Ca2BiCl (R-3m), gap: HSE06, wavelength: 589, thickness: 500 by r2SCAN+rVV10 -> calculated Kane energy parameter of the lowest vertical band-to-band transition 1.28 eV